When a Bi dopant on a Se site (BiSe) (site 1 of 3) in MoS5Se3W3 [Cm] (1 out of 6) is calculated with HSEsol (remark: doubtful), the net spin moment of the cell is 0.000 μB and the largest spin moment on one atom is 0.000 μB.

We ran GGA-PBEsol on a Fe dopant on a Ni site (FeNi) in NiO (nickel oxide) [R-3m] (1 out of 14) (remark: doubtful: the moment doesn't fit the electron count, so bands are partly filled on this k-mesh) and found that its net spin moment of the cell is 2.365 μB and its largest spin moment on one atom is 3.500 μB.